First-principles data

Within r2SCAN+rVV10, the reaction Si-Si + H2O → Si-OH + H-Si of one molecule with one Si-Si bond in amorphous hydrogenated silicon carbide (a-SiC:H) containing 42 at.% hydrogen (Si40C44H60 model) (at one 2.49 Å bond picked for a low product, with the attacked Si bonded to 1 H, 2 C and 1 Si, and the leaving Si to 3 C and 1 Si at angles of 98°, 107° and 135° to the bond) (remark: not checked against measurements; the glass is a bond-switching model) is found to have a relative energy ΔE of the reactant complex (free gas + empty glass = 0) of -0.29 eV.
The reaction Si-H + H2O → Si-OH + H2 of one molecule with one Si-H bond in hydrogenated amorphous SiCN with 39 atomic percent hydrogen (simulated as Si36N22C28H54) (at one 1.48 Å bond picked for a low product, with the attacked Si bonded to 2 H, 1 N and 1 C, and the leaving H to 1 Si) was studied in PBE0-D3(BJ) on r2SCAN+rVV10 geometries (remark: not checked against measurements; the glass is a bond-switching model), where its relative energy ΔE of the reactant complex (free gas + empty glass = 0) equals -0.36 eV.
Within PBE0-D3(BJ) on r2SCAN+rVV10 geometries, the reaction Si-CH3 + HCl → Si-Cl + CH4 of one molecule with one Si-CH3 bond in porous low-k organosilicate glass (SiCOH) with two methyl groups per three Si atoms (simulated as Si27C18O45H54) (at one 1.84 Å bond picked for a low transition state, with the attacked Si bonded to O at 1.61, O at 1.63, O at 1.63 and C at 1.84 Å, and the leaving C to 3 H and 1 Si at angles of 111°, 111° and 112° to the bond) (remark: not checked against measurements; the glass is a bond-switching model) is found to have a relative energy ΔE of the reactant complex (free gas + empty glass = 0) of -0.43 eV.
Within PBE0-D3(BJ) on r2SCAN+rVV10 geometries, the reaction Si-H + H2 → Si-H + H2 of one molecule with one Si-H bond in Si44N62H26 supercell representing amorphous SiN:H with 20 at% H (one representative 1.48 Å bond, attacked Si coordinated by 1 H and 3 N, leaving H by 1 Si) (remark: not checked against measurements; the glass is a bond-switching model) is found to have a relative energy ΔE of the reactant complex (free gas + empty glass = 0) of -0.10 eV.
Within r2SCAN+rVV10, the reaction Al-O + H2O → Al-OH + H-O of one molecule with one Al-O bond in Al2O3 in the amorphous state (one bond chosen as representative, 1.78 Å long, coordination 5 O at the attacked Al and 3 Al at the leaving O, angles to the bond at that O 129° and 136°) (remark: not checked against measurements; a learned potential made the glass; other bonds change too; the search is unsure in glasses with a metal) is found to have a relative energy ΔE of the reactant complex (free gas + empty glass = 0) of 0.06 eV.
The reaction Si-O + HF → Si-F + H-O of one molecule with one Si-O bond in amorphous Si44O66 cell representing SiOₓ at x = 1.5 (at one Si–O bond (1.66 Å) chosen for its low-lying transition state, where the attacked Si has 3 O and 1 Si neighbors and the leaving O has 2 Si neighbors and a bond angle of 121°) was studied in r2SCAN on r2SCAN+rVV10 geometries (remark: not checked against measurements; the glass is a bond-switching model), where its relative energy ΔE of the reactant complex (free gas + empty glass = 0) equals -0.40 eV.
Within r2SCAN+rVV10, the reaction Si-O + H2O → Si-OH + H-O of one molecule with one Si-O bond in carbon-bridged OSG (SiCOH) with bridging CH2:O = 1:3 (model Si32C16O48H32) (site selected as typical, Si–O distance 1.63 Å, first shell of 2 O and 2 C for the attacked Si and 2 Si for the leaving O, Si–O–Si = 145°) (remark: not checked against measurements; the glass is a bond-switching model) is found to have a relative energy ΔE of the reactant complex (free gas + empty glass = 0) of -0.55 eV.
Within r2SCAN on r2SCAN+rVV10 geometries, the reaction B-O + H2 → B-H + H-O of one molecule with one B-O bond in borophosphosilicate glass with three B and two P to 14 Si (modelled as Si28B6P4O75) (at one 1.37 Å bond picked for a low transition state, with the attacked B bonded to 3 O, and the leaving O to 1 B and 1 Si at an angle of 129° to the bond) (remark: not checked against measurements; the glass is a bond-switching model) is found to have a relative energy ΔE of the reactant complex (free gas + empty glass = 0) of 0.47 eV.